Relaxed structures from a DFT study of a vacancy of Zn next to a vacancy of Zn in ZnS (F-43m)

They can include metastable forms, forms that only their symmetry keeps from distorting, and reference structures, such as a clean host or a free molecule. Many lattices were held, and may come from another functional. Learned potentials proposed many of the starting structures, and made any amorphous part.

A supercell with the defect (108 S and 106 Zn atoms, charge -2), relaxed in r2SCAN:
214
Lattice="0 16.1704 0 -16.1704 0 0 0 0 16.1704" pbc="T T T"
Zn -16.163 0.034 0.031
Zn -2.72 2.683 0.023
Zn -5.437 5.34 0.018
Zn -16.144 5.364 0.008
Zn -10.771 5.473 0.01
Zn -13.482 8.116 0.012
Zn -8.068 8.118 0.006
Zn -2.71 8.057 0.006
Zn -10.759 10.814 0.021
Zn -5.39 10.811 0.003
Zn -0.017 10.777 0.015
Zn -2.722 13.499 0.011
Zn -8.092 13.586 0.018
Zn -13.368 2.75 0.111
Zn -13.383 13.469 0.102
Zn -5.479 16.12 0.064
S -10.067 1.42 0.713
S -4.058 1.345 1.342
S -6.805 3.969 1.323
S -1.341 4.037 1.346
S -4.065 6.709 1.344
S -14.853 6.775 1.348
S -1.379 9.431 1.35
S -9.432 12.146 1.348
S -12.089 14.841 1.31
S -14.782 1.358 1.354
S -12.162 4.227 1.405
S -9.414 6.781 1.367
S -12.13 9.444 1.354
S -6.726 9.451 1.358
S -14.841 12.108 1.353
S -4.052 12.15 1.359
S -1.341 14.834 1.351
S -6.825 14.894 1.388
Zn -10.861 2.683 2.571
Zn -5.484 13.566 2.624
Zn -2.727 0.002 2.694
Zn -5.465 2.613 2.737
Zn -16.151 2.682 2.69
Zn -8.103 5.351 2.678
Zn -2.708 5.371 2.696
Zn -10.775 8.118 2.713
Zn -5.407 8.076 2.692
Zn -0.029 8.109 2.706
Zn -13.47 10.801 2.718
Zn -8.093 10.832 2.688
Zn -2.725 10.802 2.694
Zn -16.165 13.476 2.702
Zn -10.762 13.588 2.688
Zn -13.411 16.077 2.654
Zn -13.525 5.486 2.76
S -12.126 1.341 4.009
S -6.824 1.285 3.957
S -1.348 1.351 4.037
S -9.458 3.969 3.975
S -4.058 4.03 4.023
S -6.75 6.712 4.03
S -1.359 6.734 4.046
S -4.054 9.428 4.043
S -12.12 12.129 4.041
S -1.359 12.13 4.047
S -6.738 12.154 4.042
S -4.061 14.829 4.037
S -9.391 14.895 3.955
S -14.832 4.054 4.055
S -12.12 6.775 4.079
S -14.833 9.433 4.055
S -9.422 9.451 4.054
S -14.832 14.821 4.053
Zn -5.478 0.053 5.303
Zn -8.044 2.613 5.316
Zn -10.763 5.34 5.344
Zn -8.156 13.566 5.296
Zn -10.716 16.12 5.301
Zn -13.451 2.674 5.356
Zn -2.72 2.686 5.376
Zn -5.401 5.362 5.38
Zn -0.015 5.388 5.401
Zn -13.478 8.108 5.418
Zn -8.089 8.076 5.373
Zn -2.71 8.087 5.389
Zn -10.778 10.812 5.39
Zn -5.413 10.807 5.368
Zn -0.009 10.795 5.394
Zn -13.453 13.475 5.373
Zn -2.723 13.497 5.373
Zn -0.003 16.168 5.38
S -9.439 1.346 6.722
S -4.058 1.339 6.723
S -14.819 1.351 6.731
S -12.126 4.034 6.727
S -6.758 4.03 6.723
S -1.354 4.033 6.741
S -14.825 6.733 6.75
S -9.436 6.708 6.715
S -4.048 6.727 6.732
S -6.738 9.428 6.726
S -1.352 9.43 6.741
S -14.823 12.133 6.742
S -4.045 12.13 6.735
S -9.422 12.15 6.728
S -12.126 14.839 6.725
S -6.744 14.829 6.719
S -1.352 14.826 6.739
S -12.119 9.438 6.754
Zn -8.087 0.002 8.054
Zn -2.714 0.008 8.067
Zn -16.159 2.691 8.08
Zn -10.758 2.683 8.06
Zn -5.405 2.686 8.061
Zn -13.464 5.373 8.079
Zn -8.085 5.371 8.073
Zn -2.7 5.383 8.081
Zn -10.775 8.057 8.07
Zn -5.393 8.087 8.07
Zn -0.004 8.085 8.09
Zn -13.475 10.785 8.083
Zn -8.086 10.802 8.056
Zn -2.702 10.791 8.079
Zn -10.769 13.5 8.059
Zn -5.408 13.497 8.058
Zn 0 13.485 8.081
Zn -13.461 16.168 8.064
S -12.12 1.348 9.43
S -6.743 1.351 9.433
S -1.345 1.351 9.435
S -9.434 4.037 9.44
S -4.039 4.032 9.427
S -12.123 6.714 9.444
S -6.735 6.734 9.421
S -1.343 6.726 9.437
S -14.822 9.43 9.438
S -9.43 9.43 9.4
S -4.039 9.43 9.428
S -12.115 12.129 9.417
S -6.733 12.13 9.421
S -1.345 12.132 9.435
S -14.815 14.831 9.44
S -9.429 14.834 9.439
S -4.041 14.826 9.428
S -14.807 4.028 9.45
Zn -10.75 0.034 10.788
Zn -0.007 0.003 10.773
Zn -13.431 2.693 10.789
Zn -8.091 2.682 10.8
Zn -2.701 2.691 10.792
Zn -16.163 5.378 10.788
Zn -10.772 5.365 10.807
Zn -5.38 5.387 10.765
Zn -13.469 8.074 10.78
Zn -8.075 8.109 10.751
Zn -2.691 8.085 10.777
Zn -16.168 10.786 10.783
Zn -10.766 10.776 10.763
Zn -5.387 10.794 10.772
Zn -13.453 13.459 10.761
Zn -8.079 13.476 10.785
Zn -2.699 13.485 10.78
Zn -5.401 16.168 10.778
S -4.049 1.351 12.132
S -1.33 4.027 12.143
S -6.726 4.054 12.119
S -14.814 6.722 12.136
S -4.03 6.732 12.125
S -9.432 6.775 12.098
S -12.134 9.44 12.112
S -6.725 9.432 12.118
S -1.342 9.43 12.129
S -14.822 12.14 12.129
S -9.427 12.107 12.108
S -4.037 12.132 12.127
S -12.072 14.787 12.121
S -6.727 14.821 12.119
S -1.34 14.831 12.136
S -14.791 1.348 12.159
S -9.427 1.358 12.169
S -12.1 4.001 12.19
Zn -13.685 15.857 13.266
Zn -8.021 5.485 13.426
Zn -16.162 2.693 13.52
Zn -5.424 2.673 13.499
Zn -13.455 5.385 13.497
Zn -2.702 5.372 13.488
Zn -10.769 8.116 13.469
Zn -5.363 8.108 13.473
Zn -0.001 8.074 13.482
Zn -13.466 10.79 13.485
Zn -8.063 10.801 13.48
Zn -2.697 10.784 13.476
Zn -5.407 13.474 13.497
Zn -0.02 13.458 13.498
Zn -8.126 16.077 13.54
Zn -2.716 16.167 13.49
Zn -10.67 2.751 13.583
Zn -10.679 13.469 13.567
S -6.771 1.341 14.825
S -1.35 1.348 14.831
S -4.053 4.033 14.825
S -9.374 4.227 14.789
S -1.336 6.714 14.828
S -12.138 6.78 14.813
S -6.701 6.774 14.831
S -14.838 9.44 14.817
S -9.426 9.444 14.82
S -4.026 9.437 14.831
S -12.13 12.115 14.82
S -6.739 12.128 14.83
S -1.363 12.129 14.835
S -4.055 14.838 14.824
S -14.761 4.001 14.851
S -14.829 14.787 14.879
S -9.469 14.839 14.861
S -11.572 1.504 15.379
Zn -8.208 2.683 16.09
